Computed values

amorphous In-Ga-Zn oxide (In:Ga:Zn = 1:1:2), Zn atom (bonded to 5 O at 2.01 to 2.13 Å), defect-free, quenched sample 4
functional: HSE06 on r2SCAN geometries
remark: such values missed their lab check; a learned potential made the glass
⁶⁷Zn quadrupole coupling constant (C_Q): 23.8 MHz

non-crystalline InGaZnO₄, Zn atom (bonded to 4 O at 1.89 to 1.99 Å), defect-free, melt-quenched sample 6
functional: r2SCAN
remark: such values missed their lab check; a learned potential made the glass
⁶⁷Zn quadrupole coupling constant (C_Q): -18.0 MHz
η (EFG): 0.83